| compound | space group | case | functional | remark | result | expt. |
|---|---|---|---|---|---|---|
| trigonal GaAl2N2P | P3m1 | - | HSE | - | near-Fermi-level density of states (DOS, window half-width ≈ 0.2 eV) 0.043 states/eV per atom | - |
| triclinic W3MoSe5Te3 | P1 | neutral selenium-site vacancy (V_Se) (site 2 of 5), 24-atom cell | HSE | - | calculated maximum gap around the Fermi energy 0.902 eV; calculated E_LUMO − E_HOMO 0.902 eV | - |
| trigonal Na2ReI6 | P-31m | - | DFT-LDA | not the ground state | CBM effective mass 0.83 m0 | - |
| rhombohedral Ag6Al | R-3 | - | r2SCAN+SOC | doubtful: it includes the strain energy of another functional's geometry | heat of formation -0.02 eV per atom | - |
| orthorhombic ordered TaSi1.5Ge0.5 | Amm2 | - | PET-OMat-S (machine-learned potential) | - | mean atomic volume 15.2 Å3/atom | - |
| tetragonal Ti2NbAl9 | I4/mmm | hafnium dopant on a titanium site (Hf_Ti), 1 in 8 | r²SCAN | - | substitutional energy 0.12 eV | - |
| monoclinic HfPt2S3Se3 | Cm | freestanding sheet, 1 layer | rVV10 | - | calculated direct gap Eg,dir 0.950 eV | - |
| tetragonal ordered Ga0.75Al0.25As | P-4m2 | - | r2SCAN+D3(BJ) | - | calculated maximum gap around the Fermi energy 1.325 eV; calculated E_LUMO − E_HOMO 1.325 eV | Ga0.75Al0.25As (alloy, F-43m): band gap = 1.81 eV (film, 300 K, direct, reflectivity) |